DFT results

BN in F-43m, B on N's site, charge 0, spin 1, about Cs symmetry, nucleus: B with 3 N at 1.53 to 1.57 Å and 1 B at 1.66 Å, 1.66 Å from the atom with the most spin
functional: HSE06
remark: the ground state is unsure; in a test radical the isotropic part was over 25% off the all-electron value
smallest-magnitude principal value of the ¹¹B hyperfine tensor: 20.3 MHz
¹¹B principal hyperfine component A2 (intermediate in magnitude): 20.5 MHz
largest-magnitude principal value of A(¹¹B): 46.0 MHz
core-polarization correction to the ¹¹B Fermi-contact hyperfine coupling: -7.52 MHz

sinoite (Si2N2O), B_Si–C_N center, charge -1, spin 1/2, about C1 symmetry, nucleus: B with 1 O at 1.49 Å, 2 N at 1.60 Å and 1 C at 1.63 Å, part of the defect, 1.63 Å from the atom with the most spin
functional: HSE06
remark: in a test radical the isotropic part was over 25% off the all-electron value
smallest-magnitude principal value of the ¹¹B hyperfine tensor: -19.9 MHz
¹¹B principal hyperfine component A2 (intermediate in magnitude): -23.6 MHz
largest-magnitude principal value of A(¹¹B): -25.3 MHz
core-polarization correction to the ¹¹B Fermi-contact hyperfine coupling: 1.97 MHz